crystal, system, method, remark, isotropic ¹⁷O hyperfine coupling a [MHz], axial ¹⁷O hyperfine coupling b (A∥ = a + 2b) [MHz], quadrupole coupling eQVzz/h of ¹⁷O [MHz], net spin on the atom (in its Voronoi cell) [electrons]
anatase titanium dioxide, "Cr(Ti), charge 0, spin 1, about C2v symmetry, nucleus: O with 2 Ti at 1.88 to 1.89 Å and 1 Cr at 2.06 Å, 2.06 Å from the atom with the most spin", PBEsol on HSE06 geometries, -, 0.52, -1.80, 1.29, 0.013
α-aluminum oxide, "Mg(Al)–Mg(Al) center, charge +1, spin 3/2, about C1 symmetry, nucleus: O with 4 Al at 1.87 to 2.03 Å, 3.84 Å from the atom with the most spin", PBEsol on HSE06 geometries, the ground state is unsure, -1.68, -4.53, 1.42, 0.089